DFT results

CNNb₂ (Pmm2, no. 25), biaxial ε∥ = +1%, (100) plane | SevenNet-l3i5 (machine-learned potential) | volume 11.7 Å³/atom
CrN₂V₂W (P4mm, no. 99) | PBE | volume 10.5 Å³/atom
NbO₆ScSr₂ (Amm2, no. 38), biaxial ε∥ = +1.5%, (010) plane | PBEsol | volume 13.5 Å³/atom
InNiSn (P3m1, no. 156) | LDA | volume 18.8 Å³/atom
MgO₄SiZn (Imma, no. 74), biaxial ε∥ = +0.8%, (001) plane | PBEsol | volume 9.9 Å³/atom
BaMgO₈Si₂Sr₂ (P-3m1, no. 164) | PBE | volume 13.5 Å³/atom
Pt₂TaTe₆ (C2/m, no. 12) | rev-vdW-DF2 | volume 26.7 Å³/atom
NbO₈TiV₂ (Pmmm, no. 47), -0.8% [100] uniaxial strain | SevenNet-l3i5 (machine-learned potential) | volume 11.0 Å³/atom
Ti2Co2GeSi (P-6), -1.5% uniaxial strain along [0001] | PET-OMat-S (machine-learned potential) | volume 13.3 Å³/atom
C₂TaZr (P4/mmm, no. 123), biaxial ε∥ = +1.6%, (001) plane | PET-MAD-S 1.6 (machine-learned potential) | volume 12.4 Å³/atom
CS₂Ti₂ (I4/mmm, no. 139), at a pressure of 6 GPa | PBE+D3(BJ) | volume 14.9 Å³/atom
Re3SnS4Se4 (Pmm2) | vdW-DF-cx | volume 20.5 Å³/atom